When neutral antisite S on the Mo sublattice (next to 6 S) in ordered MoS1.5Se0.5 (P3m1) (24-atom cell, from the pure elements) is calculated with LAK (remark: doubtful: it includes the strain energy of another functional's geometry), the defect formation enthalpy ΔHf is 7.28 eV.